Computed values

| Formula | Space group | Method | Result |
|---|---|---|---|
| K2UTeO7 | P21/c | r2SCAN | elastic tensor component C11 91.8 GPa; elastic tensor component C12 53.7 GPa; elastic tensor component C13 40.3 GPa; elastic tensor component C22 97.5 GPa; elastic tensor component C23 54.1 GPa; elastic tensor component C33 113 GPa |
| CuTi₅S₁₀ | P1̄ | r2SCAN | elastic tensor component C24 6.2 GPa; elastic tensor component C25 -3.7 GPa; elastic tensor component C26 -3.0 GPa; elastic tensor component C34 32.3 GPa; elastic tensor component C35 6.7 GPa; elastic tensor component C36 -1.1 GPa |
| C₉H₁₄ClNO₄S₂ | P1̄ | r2SCAN+rVV10 | elastic tensor component C24 5.3 GPa; elastic tensor component C25 -0.1 GPa; elastic tensor component C26 2.4 GPa; elastic tensor component C34 1.8 GPa; elastic tensor component C35 -3.6 GPa; elastic tensor component C36 -1.8 GPa |
| Sr5In2P6 | Pbam | r2SCAN+rVV10 | elastic tensor component C11 113 GPa; elastic tensor component C12 20.9 GPa; elastic tensor component C13 25.3 GPa; elastic tensor component C22 98.4 GPa; elastic tensor component C23 33.2 GPa; elastic tensor component C33 110 GPa |